Computed values

crystal	symmetry	theory	computed E_gap [eV]
Be4GeOs	F-43m	HSE	0.0